r2SCAN meta-GGA predicts that Mg3AlN3 (R3m) has an ε_∞ of 4.64, a frequency of the lowest-lying optical mode of 159 cm⁻¹, a highest zone-centre phonon wavenumber with the longitudinal-optical (LO) correction of 809 cm⁻¹ and a negative-permittivity bandwidth in the 770–1250 cm⁻¹ range of 6 cm⁻¹.
r2SCAN meta-GGA gives K2PdBr4 (P4/mmm, #123) an ε_∞ of 3.07.
r2SCAN meta-GGA predicts that K2MgF4 (I4/mmm, #139) has an ε_∞ of 1.96, a frequency of the lowest-lying optical mode of 117 cm⁻¹ and a highest zone-centre phonon wavenumber with the longitudinal-optical (LO) correction of 551 cm⁻¹.
r2SCAN meta-GGA predicts that MgBe2Cl6 (C2/c, #15) has an ε_∞ of 2.91.
r2SCAN meta-GGA predicts that Li2ZnSe2 (P2/m, #10) has an ε_∞ of 5.38.
HSE06 hybrid DFT gives CaO2 (C2/c, #15) an ε_∞ of 2.93, a min ω_opt(Γ) of 157 cm⁻¹ and a highest zone-centre phonon wavenumber with the longitudinal-optical (LO) correction of 961 cm⁻¹.
r2SCAN meta-GGA gives Ba2MgCl6 (P-62m, #189) an ε_∞ of 3.30.
r2SCAN meta-GGA gives BiSbO3 (P21/m, #11) an ε_∞ of 5.26.
r2SCAN meta-GGA predicts that NaAlSiTe4 (I222) has an ε_∞ of 6.57.
r2SCAN meta-GGA gives Rb2GeBr4 (I4/mmm, #139) an ε_∞ of 4.92.
r2SCAN meta-GGA gives Na5Zr2F13 (C2/m) an ε_∞ of 2.05, a frequency of the lowest-lying optical mode of 49 cm⁻¹, a highest zone-centre phonon wavenumber with the longitudinal-optical (LO) correction of 599 cm⁻¹ and a 1/ε_∞ − 1/ε_0 of 0.337.
r2SCAN meta-GGA gives anti-PbCl2-type Cs2Se an ε_∞ of 3.86.
r2SCAN meta-GGA predicts that Pb5Po3Se2 (R-3m, #166) has an ε_∞ of 26.48.
r2SCAN meta-GGA predicts that ordered Mg0.5Cd0.5F2 (Cmc21, #36) has an ε_∞ of 2.32, a min ω_opt(Γ) of 59 cm⁻¹, a highest zone-centre phonon wavenumber with the longitudinal-optical (LO) correction of 662 cm⁻¹ and a mean wavenumber of the polar vibrational modes of 79 cm⁻¹.
r2SCAN meta-GGA predicts that w-BN (P63mc, #186) has an ε_∞ of 4.46. Measurements on BN (phase not stated) find an electronic permittivity of 4.5 (optical dielectric constant).
r2SCAN meta-GGA predicts that Pb2SeBr2 (Pnma, #62) has an ε_∞ of 7.71.